Task: estimate the PBEsol result for a (010)-oriented surface of AuSn3Sb (P21/c, #14) (6.7 Å film).
Answer: WF 4.22 eV

Q: What does PBEsol give for the (100) surface of CaRh2Ge2 (I4/mmm) (4.1 Å film)?
A: The WF is 4.31 eV.

Task: estimate the Hartree-Fock result for Sc incorporated on the Ti sublattice in MgZrTiO5 (Cmc21, #36) (1 in 6) (remark: doubtful).
Answer: calculated max. energy gap near E_F 13.06 eV

Task: estimate the r2SCAN+D3(BJ) result for Mg substituting for Sr (4-fold site) in SrHfO3 (Cmcm) (1 in 8).
Answer: substitution energy E_sub 2.25 eV

Q: What does PBEsol give for Zr incorporated on the Ti sublattice (next to 12 Co and 4 Ti) in Ti3NbCo8 (Cm, #8) (1 in 9) (remark: doubtful: it relaxed to a cell whose proportions differ from the given one's by over 8%)?
A: The average DOS within approximately ±0.4 eV of the Fermi level is 1.402 states/eV per atom.

Task: estimate the PBEsol result for a neutral missing Co atom in Ru2CoPtAl4 (Cmmm, #65) (32-atom cell, from the pure elements).
Answer: defect formation energy 1.24 eV

Task: estimate the PBEsol+D3(BJ) result for a (11-20)-oriented surface of LiBeAs (P63mc, #186) (3.8 Å film).
Answer: CBM depth below vacuum 2.41 eV

Q: What does HSE06 give for InGa2N3 (Pmn21, #31)?
A: The lattice parameter a is 3.284 Å, the b-axis lattice constant is 9.976 Å, the unit-cell parameter c is 4.629 Å, the density is 6.488 g/cm^3, the average nearest-neighbor distance is 1.974 Å and the average distance between Ga and its 4 nearest neighbours is 1.968 Å.

Q: What does r2SCAN give for Zr5Te6 (P-3m1, #164)?
A: The E_f is -1.04 eV per atom.

Q: What does PET-OMat-S+D3(BJ) (machine-learned potential) give for W4Se7S (Cm)?
A: The WSe2–WS2 mixing energy (P63/mmc endmembers as reference) is 1.089 meV per atom.

Q: What does HSE06 give for a (001)-oriented surface of ZnSb2 (P21/c, #14) (12.9 Å film)?
A: The calculated minimum vertical band gap is 1.144 eV.

Q: What does r2SCAN give for a (100)-oriented surface of Zr3CP (Cmcm, #63) (6.9 Å film)?
A: The WF is 3.24 eV.

Q: What does LDA give for a neutral Ga-on-As antisite (next to 1 Al and 3 Ga) in Ga2Al4As3Sb3 (P3m1) (48-atom cell) (remark: doubtful: the moment doesn't fit the electron count, so bands are partly filled on this k-mesh)?
A: The net magnetic moment of the simulation cell (spin only) is 1.575 μB and the maximum atom-resolved spin moment is 0.172 μB.

Task: estimate the SevenNet-l3i5 (machine-learned potential) result for a neutral missing C atom in YNi2B2C (I4/mmm, #139) (30-atom cell, from the pure elements).
Answer: defect formation energy 0.98 eV

Task: estimate the r2SCAN result for Rb incorporated on the K sublattice in scheelite-type KRuO4 (1 in 4).
Answer: substitution energy E_sub 0.06 eV

Q: What does HSE06 give for a (0001)-oriented surface of NbRu3 (P63/mmc, #194) (4.3 Å film)?
A: The average DOS within approximately ±0.2 eV of the Fermi level is 0.910 states/eV per atom.

Q: What does PET-OMat-S+D3(BJ) (machine-learned potential) give for Pb substituting for Al in Sr2AlNbO6 (Fm-3m) (1 in 4)?
A: The substitution energy E_sub is 7.95 eV.

Task: estimate the GAM result for a (110)-oriented surface of Ti8C3N2 (C2/m, #12) (10.2 Å film).
Answer: WF 3.26 eV

Q: What does SevenNet-0 (machine-learned potential) give for BaPdIn (P-62m, #189)?
A: The bulk modulus K is 38 GPa.

Q: What does PBEsol give for a (101)-oriented surface of Co3PdNi2 (P4/mmm, #123) (7.3 Å film)?
A: The surface energy σ is 2.49 J/m2.

Q: What does r2SCAN give for Ta incorporated on the Mo sublattice in WC-type MoC (1 in 18)?
A: The substitution energy E_sub is -0.27 eV.

Task: estimate the HISS result for a (111)-oriented surface of vacancy-ordered double perovskite K2TiCl6 (Fm-3m, #225) (11.2 Å film) (remark: doubtful: it includes the strain energy of another functional's geometry).
Answer: surface energy σ 0.05 J/m2

Q: What does r2SCAN give for Cd incorporated on the Cu sublattice in AgCuF6 (R-3, #148) (1 in 4) (remark: doubtful)?
A: The maximum atom-resolved spin moment is 1.024 μB.

Task: estimate the HSEsol result for Si incorporated on the Zn sublattice in Ti2ZnN MAX phase (25% Si).
Answer: average DOS within approximately ±0.4 eV of the Fermi level 0.349 states/eV per atom